| Crystal | System | Method | Remark | Gibbs free energy change from the separated reactants to the product complex at 25 °C [kJ mol⁻¹] |
|---|---|---|---|---|
| cleavage of the Ga–Sb bond by HCl in water for the GaCl$_{2}$(H$_{2}$O)-SbH$_{2}$ cluster model of GaSb | via initial addition of the incoming ligand to the metal, 1 M etchant as a preformed complex, 3 added explicit waters | ωB97M-V/SMD//B3LYP-D4 | this method missed its lab check; includes the metal's uptake of water; the metal may hold too few waters | -18.5 |
| aqueous-phase scission of the Si-C linkage by HF$_{2}$⁻ in the SiF$_{3}$-CH$_{3}$ cluster representing an organosilicate low-κ dielectric | explicit solvation by 3 further H2O, 1 mol dm⁻³ etchant, by an associative mechanism | r2SCAN-D4/SMD//B3LYP-D4 | this method missed its lab check | -100.2 |
| the aqueous cleavage of the Si-N bond of Si(NH2)-NH at a corner of the cage Si4(NH)6, whose other corners bear H (a cluster model of silicon nitride) by F⁻ | 3 further explicit waters, etchant at 1 mol/L, associative path | LC-ωPBE-D3(BJ)/SMD//B3LYP-D4 | this method missed its lab check | -12.6 |
| aqueous-phase reaction of F⁻ with Si(SiH$_{3}$)$_{2}$(OH)-SiH$_{3}$ (Si cluster model) that breaks the Si-Si bond | no further explicit waters, etchant at 1 mol/L, associative path | ωB97M-V/SMD//B3LYP-D4 | this method missed its lab check; with so few waters the separated reactants lie too high, so the etchant seems too reactive | -112.9 |